Computed values

With DFT (r2SCAN), we obtain for the (001) facet of beta-calcium metaphosphate (outermost layer O, subsurface PO₂ and O) a height of occupied surface states above the valence-band maximum (VBM) of 1.28 eV and a mean of the two principal surface stresses (tension positive) of 0.5 N/m.
With r2SCAN+rVV10, we obtain for the (130) surface of In2Te2S [Imm2] (ending in In over Te) a height of occupied surface states above the valence-band maximum (VBM) of 0.36 eV and a mean of the two principal surface stresses (tension positive) of -0.1 N/m.
With r2SCAN+rVV10, we obtain for the (010) facet of MgCdTe₂ [#26] (outermost layer MgTe, subsurface CdTe) a height of occupied surface states above the valence-band maximum (VBM) of 0.10 eV and a mean of the two principal surface stresses (tension positive) of 0.2 N/m.
Calculations on the (311̄) facet of Ca₂Rh₃O₈ [#12] (outermost layer 2 O, subsurface Rh) with DFT (r2SCAN) yield a height of occupied surface states above the valence-band maximum (VBM) of 0.11 eV and a mean of the two principal surface stresses (tension positive) of 1.0 N/m.
Calculations on the (010) facet of Al(OH)₂Br·2H₂O [#15] (outermost layer 2 H, subsurface 2 O) with r2SCAN+rVV10 yield a height of occupied surface states above the valence-band maximum (VBM) of 0.74 eV and a mean of the two principal surface stresses (tension positive) of 0.3 N/m.
With DFT (r2SCAN), we obtain for the (011) surface of SrLuCuSe3 [Cmcm] (ending in Cu over Se) a height of occupied surface states above the valence-band maximum (VBM) of 0.51 eV and a mean of the two principal surface stresses (tension positive) of 1.0 N/m.
With DFT (r2SCAN), we obtain for the (101) facet of magnesium germanium diphosphide (MgGeP₂) [#122] (outermost layer half a layer of P, subsurface Mg) a height of occupied surface states above the valence-band maximum (VBM) of 0.24 eV, an empty surface state depth below E_C of 0.59 eV and a mean of the two principal surface stresses (tension positive) of 2.5 N/m.
With r2SCAN+rVV10, we obtain for the (110) facet of Sr₃LaP₃ [#198] (outermost layer P, subsurface SrLaP₂) a height of occupied surface states above the valence-band maximum (VBM) of 0.36 eV, an empty surface state depth below E_C of 0.60 eV and a mean of the two principal surface stresses (tension positive) of -0.6 N/m.
With DFT (r2SCAN), we obtain for the (001) surface of H-LaBO3 [P21/m] (ending in 2 O over La) a height of occupied surface states above the valence-band maximum (VBM) of 0.26 eV and a mean of the two principal surface stresses (tension positive) of 1.9 N/m.
With DFT (r2SCAN), we obtain for the (111) facet of Mg₅ZnO₆ [#12] (outermost layer Mg₂O₂, subsurface MgZnO₂) a height of occupied surface states above the valence-band maximum (VBM) of 0.13 eV, an empty surface state depth below E_C of 1.06 eV and a mean of the two principal surface stresses (tension positive) of 1.7 N/m.
Calculations on the (112) facet of Y₄Hf₃O₁₂ [#2] (outermost layer O, subsurface O and 4 O) with DFT (r2SCAN) yield a height of occupied surface states above the valence-band maximum (VBM) of 0.33 eV, an empty surface state depth below E_C of 0.18 eV and a mean of the two principal surface stresses (tension positive) of 3.0 N/m.
Calculations on the (001) facet of YSnF₇ [#14] (outermost layer F, subsurface F, F (out of SnF), Sn (out of SnF) and 2 F) with DFT (r2SCAN) yield a height of occupied surface states above the valence-band maximum (VBM) of 1.16 eV and a mean of the two principal surface stresses (tension positive) of 0.8 N/m.
Calculations on the (101) facet of BaCo(SeO₃)₂ [#62] (outermost layer Co, subsurface O, 2 O and Se) with r2SCAN+U yield a height of occupied surface states above the valence-band maximum (VBM) of 0.18 eV, an empty surface state depth below E_C of 0.18 eV and a mean of the two principal surface stresses (tension positive) of 0.4 N/m.
With r2SCAN+U, we obtain for the (011̄2) facet of calcite-type iron(III) borate (outermost layer half a layer of BO, subsurface O) a height of occupied surface states above the valence-band maximum (VBM) of 0.36 eV, an empty surface state depth below E_C of 0.22 eV and a mean of the two principal surface stresses (tension positive) of 1.5 N/m.
Calculations on the (100) surface of ZnNiP4O12 [C2/c] (ending in O (out of PO) over half a plane of Ni, O, P (out of PO) and O) with r2SCAN+U yield a height of occupied surface states above the valence-band maximum (VBM) of 1.01 eV, an empty surface state depth below E_C of 1.24 eV and a mean of the two principal surface stresses (tension positive) of 0.6 N/m.
With DFT (r2SCAN), we obtain for the (221) facet of lithium orthogermanate (Li₄GeO₄) [#63] (outermost layer half a layer of Li, subsurface Li, 2 O (out of LiO₂), Li (out of LiO₂), O, Li, GeO, half a layer of Li and GeO) a height of occupied surface states above the valence-band maximum (VBM) of 0.15 eV, an empty surface state depth below E_C of 0.75 eV and a mean of the two principal surface stresses (tension positive) of 0.1 N/m.
With DFT (r2SCAN), we obtain for the (001) facet of SrIrO₄ [#15] (outermost layer O, subsurface O and SrIr) a height of occupied surface states above the valence-band maximum (VBM) of 0.51 eV and a mean of the two principal surface stresses (tension positive) of -1.4 N/m.
With DFT (r2SCAN), we obtain for the (010) surface of Na2ZnCl4 [Pnma] (ending in half a plane of Na over Cl) a height of occupied surface states above the valence-band maximum (VBM) of 0.33 eV and a mean of the two principal surface stresses (tension positive) of 0.2 N/m.
Calculations on the (001) facet of manganese(II) metasilicate (MnSiO₃) [#60] (outermost layer O, subsurface SiO) with r2SCAN+U yield a height of occupied surface states above the valence-band maximum (VBM) of 0.39 eV and a mean of the two principal surface stresses (tension positive) of 0.7 N/m.
With DFT (r2SCAN), we obtain for the (010) facet of Ba₂Si₅N₈ [#31] (outermost layer Si, subsurface 2 N) a height of occupied surface states above the valence-band maximum (VBM) of 0.39 eV, an empty surface state depth below E_C of 1.38 eV and a mean of the two principal surface stresses (tension positive) of 2.5 N/m.
With r2SCAN+U, we obtain for the (100) facet of manganese(II) metavanadate (MnV₂O₆) [#15] (outermost layer O, subsurface O, V and O) a height of occupied surface states above the valence-band maximum (VBM) of 0.64 eV and a mean of the two principal surface stresses (tension positive) of -0.1 N/m.
With r2SCAN+U, we obtain for the (101̄4) facet of GaCr(BO₃)₂ [#148] (outermost layer 2 O, subsurface GaCrB₂O₂) a height of occupied surface states above the valence-band maximum (VBM) of 0.36 eV, an empty surface state depth below E_C of 0.78 eV and a mean of the two principal surface stresses (tension positive) of 1.9 N/m.
With r2SCAN+U, we obtain for the (010) facet of marokite (CaMn₂O₄) (outermost layer 2 O, subsurface 2 Mn) a height of occupied surface states above the valence-band maximum (VBM) of 0.60 eV, an empty surface state depth below E_C of 0.39 eV and a mean of the two principal surface stresses (tension positive) of -0.2 N/m.
Calculations on the (011) surface of Ba4Fe3Se10 [P21/c] (ending in Se over Ba and Se) with r2SCAN+rVV10 yield a height of occupied surface states above the valence-band maximum (VBM) of 0.17 eV, an empty surface state depth below E_C of 0.17 eV and a mean of the two principal surface stresses (tension positive) of 0.3 N/m.